Compound & Symmetry & System & Functional & Remark & Result \\
\hline
ruthenium & P63/mmc & suspended (0001)-oriented film, 1.71 nm in thickness,, slab of 8 atomic layers, ordered F adlayer (7.9 atoms/nm²) on the top surface, 300 K, transport along [11-20] & RPBE on rescaled r2SCAN geometries & not checked against measurements & ballistic conductance per width 28.5 G₀/nm; ballistic conductance per cross-sectional area 1.28 ×10¹⁵ S/m²; ratio to the bulk's ballistic conductance per area 0.892; ratio to the bulk's conductivity (at the same constant relaxation time) 0.674; ratio to the clean film's ballistic conductance (along the same crystal direction) 0.859 \\
cobalt & Fm-3m & suspended (111)-oriented film, 1.4 nm in thickness,, number of atomic layers: 7, T: 300 K, transport axis: [10-1] & RPBE on rescaled PBEsol geometries & not checked against measurements & ballistic conductance per width 23.6 G₀/nm; ballistic conductance per cross-sectional area 1.28 ×10¹⁵ S/m²; ratio to the bulk's ballistic conductance per area 0.801; ratio to the bulk's conductivity (at the same constant relaxation time) 0.814; share of the ballistic conductance in the majority spin channel 41 % \\
cobalt aluminide & Pm-3m & suspended (100)-oriented film, 1.84 nm in thickness,, 13 atomic layers, Al-terminated on both sides, T = 300 K, transport along [010] & r2SCAN on rescaled PBEsol geometries & not checked against measurements & ballistic conductance per width (Fermi level shifted by -0.2 eV) 12.5 G₀/nm; ballistic conductance per width (Fermi level shifted by -0.1 eV) 12.4 G₀/nm; ballistic conductance per width (Fermi level shifted by +0.1 eV) 11.8 G₀/nm; ballistic conductance per width (Fermi level shifted by +0.2 eV) 13.8 G₀/nm \\
niobium arsenide & I41md & suspended (100)-oriented film, 0.69 nm in thickness,, slab of 4 atomic layers, ordered H adlayer (2.4 atoms/nm²) on the top surface, 300 K, transport along [010] & RPBE on rescaled r2SCAN geometries & not checked against measurements; a slightly lower magnetic state may exist & ballistic conductance per width (Fermi level shifted by -0.2 eV) 3.01 G₀/nm; ballistic conductance per width (Fermi level shifted by -0.1 eV) 3.18 G₀/nm; ballistic conductance per width (Fermi level shifted by +0.1 eV) 3.42 G₀/nm; ballistic conductance per width (Fermi level shifted by +0.2 eV) 2.68 G₀/nm \\
titanium monosilicide & Pnma & suspended (010)-oriented film, 1.09 nm in thickness,, number of atomic layers: 6, T: 300 K, transport axis: [001] & PBEsol on rescaled r2SCAN geometries & not checked against measurements & ballistic conductance per width (Fermi level shifted by -0.2 eV) 4.41 G₀/nm; ballistic conductance per width (Fermi level shifted by -0.1 eV) 3.33 G₀/nm; ballistic conductance per width (Fermi level shifted by +0.1 eV) 4.77 G₀/nm; ballistic conductance per width (Fermi level shifted by +0.2 eV) 5.50 G₀/nm \\
Os & P63/mmc & free-standing 1.19 nm thick (10-10) film, 10 atomic layers, both faces Os-terminated and cut 0.79 Å above the next layer, 300 K, current along [1-210] & PBEsol + non-self-consistent spin-orbit coupling on rescaled r2SCAN geometries & not checked against measurements; functionals differ widely on its moments & ballistic conductance per width (Fermi level shifted by -0.2 eV) 17.8 G₀/nm; ballistic conductance per width (Fermi level shifted by -0.1 eV) 18.4 G₀/nm; ballistic conductance per width (Fermi level shifted by +0.1 eV) 18.2 G₀/nm; ballistic conductance per width (Fermi level shifted by +0.2 eV) 18.4 G₀/nm \\
gold & Fm-3m & suspended (100)-oriented film, 3.1 nm in thickness,, number of atomic layers: 15, T: 300 K, transport axis: [001] & RPBE on rescaled r2SCAN geometries & not checked against measurements & ballistic conductance per width (Fermi level shifted by -0.2 eV) 32.4 G₀/nm; ballistic conductance per width (Fermi level shifted by -0.1 eV) 32.9 G₀/nm; ballistic conductance per width (Fermi level shifted by +0.1 eV) 33.0 G₀/nm; ballistic conductance per width (Fermi level shifted by +0.2 eV) 33.3 G₀/nm \\
ruthenium aluminide & Pm-3m & suspended (110)-oriented film, 1.05 nm in thickness,, number of atomic layers: 5, T: 300 K, transport axis: [001] & RPBE on rescaled r2SCAN geometries & not checked against measurements; functionals differ widely on its moments & ballistic conductance per width 15.4 G₀/nm; ballistic conductance per cross-sectional area 1.12 ×10¹⁵ S/m²; ratio to the bulk's ballistic conductance per area 0.901; ratio to the bulk's conductivity (at the same constant relaxation time) 0.655 \\
NiSi & Pnma & free-standing 1.84 nm thick (010) film, 11 atomic layers, 300 K, current along [100] & RPBE on rescaled r2SCAN geometries & not checked against measurements & ballistic conductance per width 14.2 G₀/nm; ballistic conductance per cross-sectional area 0.591 ×10¹⁵ S/m²; ratio to the bulk's ballistic conductance per area 0.927; ratio to the bulk's conductivity (at the same constant relaxation time) 0.680 \\
nickel monoaluminide & Pm-3m & suspended (110)-oriented film, 4.05 nm in thickness,, number of atomic layers: 20, T: 300 K, transport axis: [001] & PBEsol on rescaled r2SCAN geometries & not checked against measurements & ballistic conductance per width 48.6 G₀/nm; ballistic conductance per cross-sectional area 0.930 ×10¹⁵ S/m²; ratio to the bulk's ballistic conductance per area 0.935; ratio to the bulk's conductivity (at the same constant relaxation time) 0.822 \\
rhodium aluminide & Pm-3m & suspended (110)-oriented film, 1.47 nm in thickness,, number of atomic layers: 7, T: 300 K, transport axis: [001] & RPBE on rescaled r2SCAN geometries & not checked against measurements & ballistic conductance per width 11.0 G₀/nm; ballistic conductance per cross-sectional area 0.572 ×10¹⁵ S/m²; ratio to the bulk's ballistic conductance per area 1.19; ratio to the bulk's conductivity (at the same constant relaxation time) 1.02 \\
Rh & Fm-3m & free-standing 1.1 nm thick (111) film, 5 atomic layers, 300 K, current along [1-21] & r2SCAN & not checked against measurements; magnetic here, unlike the bulk, perhaps spuriously; functionals differ widely on its moments & ballistic conductance per width (Fermi level shifted by -0.2 eV) 25.0 G₀/nm; ballistic conductance per width (Fermi level shifted by -0.1 eV) 24.3 G₀/nm; ballistic conductance per width (Fermi level shifted by +0.1 eV) 25.3 G₀/nm; ballistic conductance per width (Fermi level shifted by +0.2 eV) 24.3 G₀/nm \\
tungsten & Im-3m & suspended (110)-oriented film, 0.67 nm in thickness,, slab of 3 atomic layers, ordered O adlayer (7 atoms/nm²) on the top surface, 300 K, transport along [1-1-1] & RPBE on rescaled r2SCAN geometries & not checked against measurements & ballistic conductance per width 8.01 G₀/nm; ballistic conductance per cross-sectional area 0.914 ×10¹⁵ S/m²; ratio to the bulk's ballistic conductance per area 1.06; ratio to the bulk's conductivity (at the same constant relaxation time) 0.599; ratio to the clean film's ballistic conductance (along the same crystal direction) 0.662 \\
cobalt monosilicide & P213 & suspended (100)-oriented film, 0.66 nm in thickness,, 12 atomic layers, both surfaces Co/Si-terminated and cut 0.87 Å above the next Co/Si plane, T = 300 K, transport along the lower-conductivity in-plane <100> direction & PBEsol on rescaled r2SCAN geometries & not checked against measurements; functionals differ widely on its moments & ballistic conductance per width 3.41 G₀/nm; ballistic conductance per cross-sectional area 0.402 ×10¹⁵ S/m²; ratio to the bulk's ballistic conductance per area 5.31; ratio to the bulk's conductivity (at the same constant relaxation time) 5.32; share of the ballistic conductance in the majority spin channel 55 % \\
nickel disilicide & Fm-3m & suspended (111)-oriented film, 0.62 nm in thickness,, [1-21] transport at 300 K, 6 atomic layers, two Si-terminated surfaces with an as-cut outer Si–Ni interlayer distance of 0.78 Å & r2SCAN & not checked against measurements; a slightly lower magnetic state may exist & ballistic conductance per width 4.95 G₀/nm; ballistic conductance per cross-sectional area 0.617 ×10¹⁵ S/m²; ratio to the bulk's ballistic conductance per area 1.08; ratio to the bulk's conductivity (at the same constant relaxation time) 1.02 \\
copper dialuminide & I4/mcm & suspended (110)-oriented film, 0.99 nm in thickness,, 9 atomic layers, Al termination on both faces, as-cut d12 = 1.35 Å to the subsurface Al layer, ordered F overlayer on the top face, coverage 4.9 atoms nm⁻², T = 300 K, I ∥ [001] & PBEsol on rescaled r2SCAN geometries & not checked against measurements & ballistic conductance per width (Fermi level shifted by -0.2 eV) 6.97 G₀/nm; ballistic conductance per width (Fermi level shifted by -0.1 eV) 7.50 G₀/nm; ballistic conductance per width (Fermi level shifted by +0.1 eV) 6.61 G₀/nm; ballistic conductance per width (Fermi level shifted by +0.2 eV) 6.24 G₀/nm \\